DFT results

1. WMoSe₄ (space group C2/m), freestanding sheet, 2 ML: HSEsol electron affinity 3.80 eV
2. Ge₄Se₃S, freestanding sheet: LDA+SOC electron affinity 3.74 eV
3. CaGeN₂ (space group I4̄2d), (110) surface plane, 7.7 Å slab: HSE06@PBE electron affinity 2.24 eV
4. 2H-tungsten(IV) telluride, freestanding sheet, 4 ML: DFT (PBE) electron affinity 3.63 eV